Computed values

We ran r²SCAN+rVV10 on Si<sub>0.57</sub>Ba<sub>0.33</sub>Al<sub>0.1</sub>O<sub>1.26</sub>N<sub>0.24</sub> glass (remark: a learned potential made the glass) and found that its harmonic c<sub>V</sub> at 500 K is 0.592 J g⁻¹ K⁻¹ and its harmonic c<sub>V</sub> at 600 K is 0.622 J g⁻¹ K⁻¹.
When Fe<sub>65</sub>Sc<sub>11</sub>P<sub>18</sub>C<sub>6</sub> glass is calculated with DFT (r2SCAN) (remark: a learned potential made the glass), the harmonic c<sub>V</sub> at 100 K is 0.260 J g⁻¹ K⁻¹, the harmonic c<sub>V</sub> at 150 K is 0.358 J g⁻¹ K⁻¹, the harmonic c<sub>V</sub> at 200 K is 0.413 J g⁻¹ K⁻¹, the harmonic c<sub>V</sub> at 250 K is 0.446 J g⁻¹ K⁻¹, the harmonic c<sub>V</sub> at 300 K is 0.467 J g⁻¹ K⁻¹ and the harmonic c<sub>V</sub> at 400 K is 0.490 J g⁻¹ K⁻¹.
When amorphous Fe66P22B12 is calculated with DFT (r2SCAN) (remark: a learned potential made the glass), the harmonic c<sub>V</sub> at 100 K is 0.245 J g⁻¹ K⁻¹, the harmonic c<sub>V</sub> at 150 K is 0.348 J g⁻¹ K⁻¹, the harmonic c<sub>V</sub> at 200 K is 0.411 J g⁻¹ K⁻¹, the harmonic c<sub>V</sub> at 250 K is 0.451 J g⁻¹ K⁻¹, the harmonic c<sub>V</sub> at 300 K is 0.477 J g⁻¹ K⁻¹ and the harmonic c<sub>V</sub> at 400 K is 0.507 J g⁻¹ K⁻¹.
We ran r²SCAN+rVV10 on (HfO<sub>2</sub>)<sub>0.91</sub>(TeO<sub>2</sub>)<sub>0.09</sub> glass (remark: a learned potential made the glass) and found that its harmonic c<sub>V</sub> at 500 K is 0.325 J g⁻¹ K⁻¹ and its harmonic c<sub>V</sub> at 600 K is 0.335 J g⁻¹ K⁻¹.
We ran r²SCAN+rVV10 on Si<sub>0.56</sub>Ca<sub>0.44</sub>O<sub>1.174</sub>N<sub>0.258</sub> glass (remark: a learned potential made the glass) and found that its harmonic c<sub>V</sub> at 100 K is 0.276 J g⁻¹ K⁻¹, its harmonic c<sub>V</sub> at 150 K is 0.429 J g⁻¹ K⁻¹, its harmonic c<sub>V</sub> at 200 K is 0.550 J g⁻¹ K⁻¹, its harmonic c<sub>V</sub> at 250 K is 0.645 J g⁻¹ K⁻¹, its harmonic c<sub>V</sub> at 300 K is 0.722 J g⁻¹ K⁻¹ and its harmonic c<sub>V</sub> at 400 K is 0.832 J g⁻¹ K⁻¹.
We ran r²SCAN+rVV10 on Al<sub>0.63</sub>Si<sub>0.37</sub>O<sub>1.421</sub>N<sub>0.176</sub> glass (remark: a learned potential made the glass) and found that its harmonic c<sub>V</sub> at 500 K is 0.996 J g⁻¹ K⁻¹ and its harmonic c<sub>V</sub> at 600 K is 1.06 J g⁻¹ K⁻¹.
When 50.9Ta<sub>2</sub>O<sub>5</sub>·24.6Nb<sub>2</sub>O<sub>5</sub>·24.6HfO<sub>2</sub> glass is calculated with r²SCAN+rVV10 (remark: a learned potential made the glass), the harmonic c<sub>V</sub> at 100 K is 0.140 J g⁻¹ K⁻¹, the harmonic c<sub>V</sub> at 150 K is 0.206 J g⁻¹ K⁻¹, the harmonic c<sub>V</sub> at 200 K is 0.257 J g⁻¹ K⁻¹, the harmonic c<sub>V</sub> at 250 K is 0.296 J g⁻¹ K⁻¹, the harmonic c<sub>V</sub> at 300 K is 0.325 J g⁻¹ K⁻¹ and the harmonic c<sub>V</sub> at 400 K is 0.364 J g⁻¹ K⁻¹.
When 52.6HfO<sub>2</sub>·42.1SiO<sub>2</sub>·5.3Nb<sub>2</sub>O<sub>5</sub> glass is calculated with r²SCAN+rVV10 (remark: a learned potential made the glass), the harmonic c<sub>V</sub> at 500 K is 0.453 J g⁻¹ K⁻¹ and the harmonic c<sub>V</sub> at 600 K is 0.474 J g⁻¹ K⁻¹.
We ran r²SCAN+rVV10 on (SiO<sub>2</sub>)<sub>0.93</sub>(ZrO<sub>2</sub>)<sub>0.07</sub> glass (remark: a learned potential made the glass) and found that its harmonic c<sub>V</sub> at 100 K is 0.250 J g⁻¹ K⁻¹, its harmonic c<sub>V</sub> at 150 K is 0.391 J g⁻¹ K⁻¹, its harmonic c<sub>V</sub> at 200 K is 0.510 J g⁻¹ K⁻¹, its harmonic c<sub>V</sub> at 250 K is 0.611 J g⁻¹ K⁻¹, its harmonic c<sub>V</sub> at 300 K is 0.695 J g⁻¹ K⁻¹ and its harmonic c<sub>V</sub> at 400 K is 0.824 J g⁻¹ K⁻¹.
When Ge<sub>33</sub>Te<sub>47</sub>Se<sub>20</sub> glass is calculated with r²SCAN+rVV10 (remark: a learned potential made the glass), the harmonic c<sub>V</sub> at 500 K is 0.247 J g⁻¹ K⁻¹ and the harmonic c<sub>V</sub> at 600 K is 0.248 J g⁻¹ K⁻¹.
We ran r²SCAN+rVV10 on (SiO<sub>2</sub>)<sub>0.95</sub>(GeO<sub>2</sub>)<sub>0.05</sub> glass (remark: a learned potential made the glass; the cells have voids) and found that its harmonic c<sub>V</sub> at 500 K is 0.938 J g⁻¹ K⁻¹ and its harmonic c<sub>V</sub> at 600 K is 1.00 J g⁻¹ K⁻¹.
When Zr<sub>64</sub>Si<sub>36</sub> glass is calculated with DFT (r2SCAN) (remark: a learned potential made the glass), the harmonic c<sub>V</sub> at 100 K is 0.202 J g⁻¹ K⁻¹, the harmonic c<sub>V</sub> at 150 K is 0.267 J g⁻¹ K⁻¹, the harmonic c<sub>V</sub> at 200 K is 0.302 J g⁻¹ K⁻¹, the harmonic c<sub>V</sub> at 250 K is 0.321 J g⁻¹ K⁻¹, the harmonic c<sub>V</sub> at 300 K is 0.333 J g⁻¹ K⁻¹ and the harmonic c<sub>V</sub> at 400 K is 0.346 J g⁻¹ K⁻¹.
We ran r²SCAN+rVV10 on Si<sub>58</sub>C<sub>8</sub>N<sub>29</sub>H<sub>5</sub> glass (at.%, density 2.353 g/cm³) (remark: a learned potential made the glass) and found that its harmonic c<sub>V</sub> at 100 K is 0.221 J g⁻¹ K⁻¹, its harmonic c<sub>V</sub> at 150 K is 0.388 J g⁻¹ K⁻¹, its harmonic c<sub>V</sub> at 200 K is 0.532 J g⁻¹ K⁻¹, its harmonic c<sub>V</sub> at 250 K is 0.648 J g⁻¹ K⁻¹, its harmonic c<sub>V</sub> at 300 K is 0.741 J g⁻¹ K⁻¹ and its harmonic c<sub>V</sub> at 400 K is 0.872 J g⁻¹ K⁻¹.
When Sb<sub>53</sub>Te<sub>28</sub>S<sub>19</sub> glass is calculated with r²SCAN+rVV10 (remark: a learned potential made the glass), the harmonic c<sub>V</sub> at 500 K is 0.231 J g⁻¹ K⁻¹ and the harmonic c<sub>V</sub> at 600 K is 0.232 J g⁻¹ K⁻¹.
We ran r²SCAN+rVV10 on 89HfO<sub>2</sub>·11BaO glass (remark: a learned potential made the glass) and found that its harmonic c<sub>V</sub> at 100 K is 0.120 J g⁻¹ K⁻¹, its harmonic c<sub>V</sub> at 150 K is 0.174 J g⁻¹ K⁻¹, its harmonic c<sub>V</sub> at 200 K is 0.217 J g⁻¹ K⁻¹, its harmonic c<sub>V</sub> at 250 K is 0.248 J g⁻¹ K⁻¹, its harmonic c<sub>V</sub> at 300 K is 0.271 J g⁻¹ K⁻¹ and its harmonic c<sub>V</sub> at 400 K is 0.301 J g⁻¹ K⁻¹.
When W<sub>67</sub>Si<sub>33</sub> glass is calculated with DFT (r2SCAN) (remark: a learned potential made the glass), the harmonic c<sub>V</sub> at 100 K is 0.107 J g⁻¹ K⁻¹, the harmonic c<sub>V</sub> at 150 K is 0.136 J g⁻¹ K⁻¹, the harmonic c<sub>V</sub> at 200 K is 0.153 J g⁻¹ K⁻¹, the harmonic c<sub>V</sub> at 250 K is 0.164 J g⁻¹ K⁻¹, the harmonic c<sub>V</sub> at 300 K is 0.170 J g⁻¹ K⁻¹ and the harmonic c<sub>V</sub> at 400 K is 0.178 J g⁻¹ K⁻¹.
When Si<sub>58</sub>N<sub>33</sub>O<sub>9</sub> glass (density 2.595 g/cm³) is calculated with r²SCAN+rVV10 (remark: a learned potential made the glass), the harmonic c<sub>V</sub> at 500 K is 0.920 J g⁻¹ K⁻¹ and the harmonic c<sub>V</sub> at 600 K is 0.971 J g⁻¹ K⁻¹.
When 39.1Al<sub>2</sub>O<sub>3</sub>·37.7HfO<sub>2</sub>·17.4SiO<sub>2</sub>·5.8La<sub>2</sub>O<sub>3</sub> glass is calculated with r²SCAN+rVV10 (remark: a learned potential made the glass), the harmonic c<sub>V</sub> at 100 K is 0.162 J g⁻¹ K⁻¹, the harmonic c<sub>V</sub> at 150 K is 0.255 J g⁻¹ K⁻¹, the harmonic c<sub>V</sub> at 200 K is 0.334 J g⁻¹ K⁻¹, the harmonic c<sub>V</sub> at 250 K is 0.397 J g⁻¹ K⁻¹, the harmonic c<sub>V</sub> at 300 K is 0.446 J g⁻¹ K⁻¹ and the harmonic c<sub>V</sub> at 400 K is 0.514 J g⁻¹ K⁻¹.
We ran r²SCAN+rVV10 on 41.6HfO<sub>2</sub>·19.5La<sub>2</sub>O<sub>3</sub>·28.6SiO<sub>2</sub>·10.4Al<sub>2</sub>O<sub>3</sub> glass (remark: a learned potential made the glass) and found that its harmonic c<sub>V</sub> at 500 K is 0.438 J g⁻¹ K⁻¹ and its harmonic c<sub>V</sub> at 600 K is 0.455 J g⁻¹ K⁻¹.
When amorphous Ta68Nb18Al14 oxide is calculated with r²SCAN+rVV10 (remark: a learned potential made the glass), the harmonic c<sub>V</sub> at 500 K is 0.403 J g⁻¹ K⁻¹ and the harmonic c<sub>V</sub> at 600 K is 0.419 J g⁻¹ K⁻¹.
When amorphous As40Te33Se27 is calculated with r²SCAN+rVV10 (remark: a learned potential made the glass), the harmonic c<sub>V</sub> at 500 K is 0.263 J g⁻¹ K⁻¹ and the harmonic c<sub>V</sub> at 600 K is 0.264 J g⁻¹ K⁻¹.
We ran r²SCAN+rVV10 on Al<sub>0.52</sub>Si<sub>0.3</sub>Y<sub>0.18</sub>O<sub>1.348</sub>N<sub>0.201</sub> glass (remark: a learned potential made the glass) and found that its harmonic c<sub>V</sub> at 500 K is 0.837 J g⁻¹ K⁻¹ and its harmonic c<sub>V</sub> at 600 K is 0.882 J g⁻¹ K⁻¹.
When amorphous Al39B32Si29 oxynitride with 49% N is calculated with r²SCAN+rVV10 (remark: a learned potential made the glass), the harmonic c<sub>V</sub> at 500 K is 1.06 J g⁻¹ K⁻¹ and the harmonic c<sub>V</sub> at 600 K is 1.13 J g⁻¹ K⁻¹.
When Ge<sub>21</sub>Si<sub>40</sub>Te<sub>39</sub> glass is calculated with r²SCAN+rVV10 (remark: a learned potential made the glass), the harmonic c<sub>V</sub> at 100 K is 0.192 J g⁻¹ K⁻¹, the harmonic c<sub>V</sub> at 150 K is 0.239 J g⁻¹ K⁻¹, the harmonic c<sub>V</sub> at 200 K is 0.267 J g⁻¹ K⁻¹, the harmonic c<sub>V</sub> at 250 K is 0.285 J g⁻¹ K⁻¹, the harmonic c<sub>V</sub> at 300 K is 0.296 J g⁻¹ K⁻¹ and the harmonic c<sub>V</sub> at 400 K is 0.308 J g⁻¹ K⁻¹.